Simulation summary

With mBEEF, we obtain for C8H8I4 (P21/c) a theoretical smallest direct gap of 3.053 eV. With HSE06, we obtain for Ag3PSe4 (Pmn21, No. 31) ((100)-plane biaxial strain: +1.6%) (remark: doubtful: this method may have relaxed the cell to another structure than the given one) a theoretical smallest direct gap of 1.262 eV, a total energy per atom referenced to zero strain of 2.614 meV atom⁻¹ and an average in-plane stress (tensile positive) of 1.060 GPa.